DFT results

When interstitial Zn in zinc-blende GaAs (space group F-43m) (in the growth that favours it most) is calculated with r²SCAN with HSE06 band edges, the formation energy with Fermi level at valence band top (charge +2) is 1.08 eV, the formation energy with Fermi level at valence band top (charge +1) is 1.90 eV and the formation energy with Fermi level at valence band top (charge 0) is 2.99 eV.
We ran r²SCAN with HSE06 band edges on interstitial H (Hᵢ) in marcasite iron ditelluride (space group Pnnm, #58) and found that its transition level above valence band (+1/-1) is 0.82 eV and its transition level below conduction band (+1/-1) is 0.27 eV.
When the (010) surface of BaCoOS (space group Cmcm) (ending in S over Ba) is calculated with DFT-r2SCAN, the moment within spheres of topmost atoms (Co) is 2.18 μB.
When Mo₁₅S₁₉ (space group P6₃/m, #176) is calculated with DFT-r2SCAN, the formation energy is -0.7 eV per atom.
We ran DFT-HSE06 on a random alloy of LuₓBi₁₋ₓVO₄ (x = 0.5) (space group I4₁/a, #88) and found that its computed band gap with spin-orbit coupling is 3.40 eV.
When a (100)-oriented Fe₅Al₂Si surface (space group I4/mmm, #139) (top layer Fe₅Al₂Si, then Fe₅Al₂Si) is calculated with DFT-r2SCAN, the outer atoms move out from slab middle (Si) is -0.10 Å and the outer atoms move out from slab middle (Al) is 0.02 Å.
We ran r²SCAN+rVV10 on a (001)-oriented In₂Te surface (space group Cmcm, #63) (top layer In₂Te, then In₂Te) and found that its tensile surface stress averaged over directions is 0.7 N/m.
We ran DFT-r2SCAN on a (101)-oriented Ca₂Co₆P₅ surface (space group I4/mmm, #139) (top layer Co, then P, P, Co and Ca) and found that its tensile surface stress averaged over directions is 0.0 N/m.
When the (110) surface of LaIr2B2C (space group I4/mmm) (ending in half a plane of Ir over LaB2C) is calculated with DFT-r2SCAN, the work function is 3.8 eV.
We ran r²SCAN+rVV10 with HSE06 band edges on interstitial Ta in Ta2PdS6 (space group C2/m) (in the growth that favours it most) (remark: further charges may be stable) and found that its formation energy with Fermi level at valence band top (charge +5) is 1.46 eV, its formation energy with Fermi level at valence band top (charge +4) is 1.33 eV, its formation energy with Fermi level at valence band top (charge +3) is 1.39 eV and its formation energy with Fermi level at valence band top (charge +2) is 1.58 eV.
When Zr on Sn's site in ZrSnS3 (space group Pnma) is calculated with r²SCAN+rVV10 with HSE06 band edges (remark: further charges may be stable), the transition level above valence band (+2/+1) is 1.00 eV and the transition level below conduction band (+2/+1) is 0.53 eV.
We ran r²SCAN+rVV10 with HSE06 band edges on a vacancy on the P sublattice (V_P) in CuAlP₂Se₆ (space group R3, #146) (site at 0 0 0.78, multiplicity 3, Wyckoff letter a) and found that its unpaired electrons (charge +1) is 0.00, its unpaired electrons (charge 0) is 3, its unpaired electrons (charge -1) is 2, its unpaired electrons (charge -2) is 1 and its unpaired electrons (charge -3) is 0.00.
When interstitial H in CuAu-ordered CuInS2 (space group P-4m2) is calculated with DFT-HSE06, the transition level above valence band (+1/0) is 1.18 eV and the transition level below conduction band (+1/0) is 0.01 eV.
We ran DFT-HSE06 on the (0001) surface of CaAl2Ge2O8 (space group P-3) (ending in half a plane of Ca over 3 O, from the bulk band edges) and found that its ionization potential is 6.6 eV.
When a (101̄1)-oriented Gd₂CBr surface (space group P6₃/mmc, #194) (top layer Br, then Gd and C and, on the other side, top layer Gd, then C) is calculated with DFT-r2SCAN, the mean surface energy is 1.04 J/m² and the mean tensile surface stress averaged over directions is 1.0 N/m.
We ran r²SCAN+rVV10 with HSE06 band edges on a N substitutional on Se (N_Se) in GeSiSe₃ (space group C2/m, #12) (lattice site 4i, frac. coords [0.15, 0, 0.59]) and found that its transition level above valence band (0/-1) is 0.11 eV and its transition level below conduction band (0/-1) is 1.43 eV.
When a Mg substitutional on Cu (Mg_Cu) in NaCuZrS₃ (space group Cmcm, #63) is calculated with DFT-HSE06 (remark: further charges may be stable), the transition level above valence band (+1/0) is 1.39 eV and the transition level below conduction band (+1/0) is 0.01 eV.
We ran r²SCAN with HSE06 band edges on alpha-quartz germanium oxide (space group P3₁21, #152) (remark: only lower bounds) and found that its p type limit above valence band is 1.39 eV.
When a N substitutional on S (N_S) in Ag₂BeSiS₄ (space group I4̄, #82) (defect formation energy minimized over growth conditions) is calculated with r²SCAN with HSE06 band edges (remark: further charges may be stable), the formation energy with Fermi level in mid gap is 1.67 eV.
When interstitial F (Fᵢ) in NaAgZnF₄ (space group Imma, #74) is calculated with DFT-HSE06, the transition level above valence band (0/-1) is 1.66 eV and the transition level below conduction band (0/-1) is 2.11 eV.
When a neutral vacancy on the N sublattice (V_N) in Ba₃SrN₂F₂ (space group Cm, #8) (Wyckoff 2a, (x, y, z) = (0.61, 0, 0.87), N-rich chemical potentials) is calculated with DFT-r2SCAN, the formation energy is 2.4 eV.
We ran DFT-r2SCAN on Mn₃V(PO₄)₆ (space group R3, #146) and found that its formation energy is -2.2 eV per atom.
When a vacancy on the O sublattice (V_O) in yttrium oxide fluoride (space group Pnma, #62) (defect formation energy minimized over growth conditions) is calculated with r²SCAN with HSE06 band edges, the formation energy with Fermi level at valence band top (charge +2) is -7.30 eV, the formation energy with Fermi level at valence band top (charge +1) is -3.69 eV, the formation energy with Fermi level at valence band top (charge 0) is 0.71 eV and the formation energy with Fermi level at valence band top (charge -1) is 6.70 eV.
When a vacancy on the Be sublattice (V_Be) in Cu₂BeSiTe₄ (space group I4̄2m, #121) is calculated with r²SCAN+rVV10 with HSE06 band edges, the transition level above valence band (0/-1) is 0.04 eV, the transition level below conduction band (0/-1) is 0.78 eV, the transition level above valence band (-1/-2) is 0.14 eV and the transition level below conduction band (-1/-2) is 0.68 eV.